Computed values

Si(100)-(2×1):H with one H per dimer atom, trichloro(cyclopentadienyl)hafnium adsorbed, in-plane cell area 1.18 nm²; r²SCAN+rVV10 (remark: not checked against measurements); energy change on adsorption of the intact molecule (negative if bound) -0.47 eV
amorphous InGaZnO4 of low density (5.53 g/cm³), In atom (bonded to 6 O; to 5 O without the defect; 2.60 Å from the defect) at interstitial H (charge +1; as a hydroxyl; nearest metals In at 2.6 Å, In at 2.7 Å, Zn at 2.8 Å, Zn at 3.0 Å and In at 3.1 Å); DFT (r2SCAN) (remark: not checked against measurements; a learned potential made the glass; without the cell's charged background, about 0.2 eV higher per unit of positive charge; with the core hole its sign may differ); initial-state In 1s binding energy relative to the average for indium in the defect-free film 0.06 eV; initial-state In 1s core-level binding energy shift relative to the same atom in the defect-free structure 0.12 eV
CsCl-type LiAg [Pm-3m, cubic]; r²SCAN + SOC (remark: not checked against measurements); specific Sharvin conductance, (001) plane 0.758 ×10¹⁵ S/m²; specific Sharvin conductance, (110) plane 0.733 ×10¹⁵ S/m²; specific Sharvin conductance, (111) plane 0.793 ×10¹⁵ S/m²; orientation-averaged ballistic conductance per unit area 0.760 ×10¹⁵ S/m²
alpha-quartz SiO2 [P3_221, trigonal], complex of hydrogen at an interstitial site and tin on the silicon site, spin-1/2 center with charge 0 and roughly C1 symmetry; r²SCAN on HSE06 geometries; total spin population on the H atoms 0.00 electrons; total spin population on the O atoms 0.51 electrons; total spin population on the Si atoms 0.01 electrons; total spin population on the Sn atoms 0.48 electrons
reaction Ru(C2H5)Cp(CO)2* + O* → Ru(CH3CH)Cp(CO)2* + OH* on Ru(10-11); optB88-vdW//rev-vdW-DF2 (remark: this method puts whole depositions too far uphill); energy of reaction with all species adsorbed separately -0.71 eV
polar orthorhombic (Pca21) Hf0.25Zr0.75O2 with uncompensated vacancies on 4.69% of the O sites, stress-free, one quasi-random Zr24Hf8O61 cell, single domain, axis 1 the long one and 3 along the polarization as counted from fluorite; r²SCAN+rVV10; clamped-ion e33 0.66 C/m2; internal-strain contribution to the piezoelectric constant e33 -2.80 C/m2; C33 at fixed internal atomic coordinates 402 GPa
the aqueous cleavage of the Si-N bond of Si(NHSiH3)3-NH2 (a cluster model of silicon nitride) by H2SO4, 3 further explicit waters, etchant at 1 mol/L, its parts already together, associative path; ωB97M-V/SMD//B3LYP-D4 (remark: this method missed its lab check); electronic energy change on forming the reactant complex from the isolated reactants -99.1 kJ/mol; ΔE_elec of TS1 (Si–O formation, H transfer) vs. separated reactants -77.7 kJ/mol; electronic energy change from the separated reactants to the first intermediate (adduct) -97.4 kJ/mol; electronic energy of the transition state involving 2 hydrogen transfers (TS2) referenced to the infinitely separated reactants -86.6 kJ/mol; electronic energy of the second intermediate (adduct) relative to the isolated reactants -130.9 kJ/mol; ΔE(TS3, Si–N cleavage) relative to isolated reactants -80.1 kJ/mol
polar orthorhombic (Pca21) Hf0.5Zr0.5O2 with Ge on 3.12% of the cation sites and uncompensated vacancies on 1.56% of the O sites, stress-free, one quasi-random Zr16Hf15GeO63 cell, uniform polarization reversal with oxygen crossing the cation planes, through Pbcm; HSE06 on r²SCAN+rVV10 geometries; computed Eg (at the transition state) 3.94 eV